{"compound": "low-density a-InGaZnO4 model with ρ = 4.75 g·cm⁻³", "system": "O atom (bonded to 2 Ga and 1 Zn; 2.93 Å from the defect) at interstitial H (charge -1; as H on metal; nearest metals Ga at 1.6 Å, In at 2.3 Å, Zn at 2.7 Å, Ga at 3.0 Å and Ga at 3.0 Å)", "method": "LAK on r2SCAN geometries", "remark": "such values missed their lab check; a learned potential made the glass; usually not the lowest form at this charge; includes a lasting rearrangement of the glass", "nuclear quadrupole coupling constant C_Q of ¹⁷O [MHz]": -5.27}